Computed values

| Formula | Method | Remark | Adatom hop rate per path along the easy diffusion direction at 25 °C [s⁻¹] | Adatom hop rate per path along the easy diffusion direction at 100 °C [s⁻¹] | Adatom hop rate per path along the easy diffusion direction at 250 °C [s⁻¹] | Adatom hop rate per path along the easy diffusion direction at 400 °C [s⁻¹] |
|---|---|---|---|---|---|---|
| one Nb atom adsorbed on two epitaxial Nb monolayers constrained to the in-plane lattice of their Mo(110) substrate | transition-state theory on RPBE with r2SCAN+rVV10's prefactor | not checked against measurements; functionals disagree on its spin; the added element's arrangement is assumed | 1.1e+09 | 4.9e+09 | 2.7e+10 | 6.9e+10 |